When the reaction Ru(EtCp)(dmpd)* + O* → Ru(CH3C(CH)CHC(CH2)CH3)(EtCp)* + OH* on Ru(10-15) (dmpd: 2,4-dimethylpentadienyl) is calculated with optB88-vdW//rev-vdW-DF2 (remark: the same calculation in rev-vdW-DF2 missed its lab check; a lower minimum lies just before the saddle), the activation barrier from reactants adsorbed at infinite separation is 0.39 eV.
We ran scalar-relativistic r2SCAN on an isolated pair of neutral Ni and Ga atoms (lowest electronic state found, spin-unrestricted) and found that its expectation value of S² at a separation of 1.2 Å is 0.76, its expectation value of S² at a separation of 1.3 Å is 0.76, its expectation value of S² at a separation of 1.4 Å is 0.76, its expectation value of S² at a separation of 1.5 Å is 0.76, its expectation value of S² at a separation of 1.6 Å is 0.76 and its expectation value of S² at a separation of 1.8 Å is 0.76.
When the reaction OH* + BuCCH → C6H9* + H2O (BuCCH = 1-hexyne) on methyl-terminated amorphous SiO2 with residual OH (2.8 Si-CH3 and 1.4 OH per nm²), a model of SiOCH (surface cell area 1.45 nm², p = 10 Pa) is calculated with transition-state theory on rev-vdW-DF2//r2SCAN+rVV10 (remark: this method missed its lab check on sticking probabilities; one patch of a glass that a learned potential made; the slab may have a lower form; with estimated vibrations), the log k (base 10, k in s⁻¹) for the surface reaction from the adsorbed state at 250 °C is -8.5.
When the electron-induced loss of a singly charged chlorine cation from gas-phase SnF3Cl leaving neutral SnF3 and 2 free electrons is calculated with PBE0-D3(BJ)//ωB97X-D3(BJ) (remark: not checked against measurements), the thermodynamic energy threshold E_thr at 0 K is 16.46 eV.
When the C–H complex (C_{Si}–H_{i}) in β-silicon nitride (charge +1, C1 symmetry, local vibrational mode: the 2nd highest of 5, mainly a stretch of N-C) is calculated with r²SCAN, the fractional contribution of the defect's carbon atom to the kinetic energy of the mode is 0.59, the fraction of the mode's kinetic energy on one N atom 1.37 Å from the defect C atom is 0.22, the fractional contribution of the defect's hydrogen atom to the kinetic energy of the mode is 0.04, the fraction of the mode's kinetic energy on one N atom 1.40 Å from the defect C atom is 0.03, the fraction of the mode's kinetic energy on one N atom 1.41 Å from the defect C atom is 0.02 and the vibration angle of the defect's C atom with respect to the c-axis is 85 deg.
We ran r2SCAN-D4/SMD//B3LYP-D4 on Y–O bond cleavage by HF in the yttrium silicate cluster model Y(OH)2(H2O)-OSi(OH)3 in aqueous solution (extra explicit waters: 3, etchant: 1 M, path: new group binds to the metal first) (remark: this method missed its lab check; includes the metal's uptake of water; the metal may hold too few waters; forms with a further bridge, which can be much lower, were left out) and found that its ΔG of the product complex vs. separated reactants (25 °C) is -84.0 kJ/mol.
We ran HSE06 on r2SCAN geometries on an O atom (bonded to 1 In and 3 Zn; 2.86 Å from the defect) at an O vacancy holding one H (charge +1; as H on metal; the missing O was bonded to 2 In and 1 Zn; nearest metals Zn at 1.8 Å, In at 2.1 Å, Zn at 2.7 Å, In at 2.7 Å and Zn at 2.9 Å) in amorphous In-Zn oxide (In:Zn = 1:3) (remark: such values missed their lab check; a learned potential made the glass; includes a lasting rearrangement of the glass) and found that its C_Q(¹⁷O) is 2.89 MHz.
When F on O's site in amorphous In-Ga-Zn oxide (In:Ga:Zn = 1:3:2) (charge +1, as a fluoride ion, with F bonded to Ga at 1.86 Å, Zn at 2.07 Å, Zn at 2.24 Å) is calculated with r²SCAN (remark: a learned potential made the glass), the highest harmonic frequency from a partial Hessian of the defect atoms only is 474 cm-1 and the QTAIM charge of that F atom is -0.80 e.
We ran B2GP-PLYP-D3(BJ)//ωB97X-D3(BJ) on gaseous Rh(SiH3)(CO)3 (name: tricarbonyl(silyl)rhodium) (remark: not checked against measurements) and found that its vertical IP is 8.84 eV, its adiabatic ionization potential is 8.31 eV, its vertical electron affinity is 1.18 eV, its EA_adiab is 1.84 eV and its anion VDE is 2.41 eV.
We ran rev-vdW-DF2 on the reaction CH3CHCH2* → CH2CHCH2* + H* on Al/Co-terminated CoAl(110) (remark: this method missed its lab check) and found that its reaction barrier measured from the adsorbed reactant is 0.52 eV and its transition-state energy referenced to the vapour-phase reactant is -0.87 eV.
We ran ωB97M-V/C-PCM//B3LYP-D4 on the aqueous oxidation of the Si-H bond of Si(OH)-H on an edge of a ten-atom cage cut from silicon and capped with H, as on a (100) face (a cluster model of silicon) by H2O2 (3 further explicit waters, etchant at 1 mol/L, an alternative to the lowest path found, multistep oxidation) (remark: this method missed its lab check; probably too high, as this functional overestimates saddles with a long O-O bond) and found that its Gibbs free energy of activation ΔG‡ at 25 °C for the greatest climb from the reactants or any previously reached minimum is 129.3 kJ/mol.
When the Ruddlesden-Popper phase Ca3Zr2O7 ((001) film at +2% biaxial strain, space group Cmc21, the ideal Ruddlesden-Popper cell's axes a ≤ b, single domain at 0 K and fixed strain) is calculated with GGA-PBEsol (remark: not checked against measurements; the cell is polar, so this may be a frozen ferroelectric's response), the ΔD/(ε0 ΔE) normal to the film between E = ±1 MV/cm is 21.3, the through-thickness polarization induced by a 1 MV/cm field is 1.80 μC/cm2 and the energy-storage density W at 1 MV/cm normal to the film is 0.90 J/cm³.
When As substituting for C at the (0001) single Shockley-type stacking fault, (3,1) in Zhdanov notation, in silicon carbide (SiC) [P63mc] (4H, Zhdanov sequence running toward the Si face, q = +1, with respect to the same defect at the bulk cubic site on the polar fault's low-energy side) is calculated with HSE06 on r2SCAN geometries (VASP) (remark: not checked against measurements; uncertain by about 0.005 eV from the potential step across the fault), the site energy at 0.9 Å from the fault center toward the cation face (cubic stacking) is 0.113 eV, the site energy at 1.6 Å from the fault center toward the anion face (cubic stacking) is 0.007 eV and the site energy E_site in hexagonal (ABA) stacking at a distance of 4.1 Å from the central plane of the fault in the anion-face direction is 0.016 eV.
We ran LDA + Landauer transport on Mn at the Σ11 (113)[1-10] symmetric tilt grain boundary in fcc Rh (substituting for Rh, 1.19 solute atoms per nm²) (remark: the same calculation in r2SCAN missed its lab check on pure metals' clean boundaries; what a magnetic solute adds depends strongly on the functional; may not be converged) and found that its spin-up resistance-area product is 0.421 fΩ m² and its specific resistance of the spin-down channel is 0.486 fΩ m².
When the second transition state in the aqueous cleavage of the Zr-O bond of Zr(OH)3-OZr(OH)3 (a cluster model of ZrO2) by H3PO4 (3 further explicit waters, etchant at 1 mol/L, a path on which the metal first binds the new group; at this point: Zr-O forms) is calculated with ωB97M-V/SMD//B3LYP-D4, the Zr-O Wiberg bond order (bond to the leaving group) is 0.84, the IAO net charge q(Zr) of the central atom is 1.75 e, the leaving-oxygen IAO charge is -0.81 e and the WBI(Zr–O, forming) is 0.12.
We ran LAK + Boltzmann transport with a constant mean free path on Hf3Ni4Ge4 [Immm] (r2SCAN-relaxed structure, a < b < c) (remark: not checked against measurements) and found that its three-axis-averaged transverse orbital Δρ/ρ(0) at Bℓ = 100 T nm (ℓ the mean free path) is 2.1 %, its three-axis-averaged transverse orbital Δρ/ρ(0) at Bℓ = 1000 T nm (ℓ the mean free path) is 66 %, its longitudinal orbital MR ratio [ρ(B) − ρ(0)]/ρ(0) at Bℓ = 100 T nm, three-axis mean is 0.59 % and its longitudinal orbital MR ratio [ρ(B) − ρ(0)]/ρ(0) at Bℓ = 1000 T nm, three-axis mean is 11 %.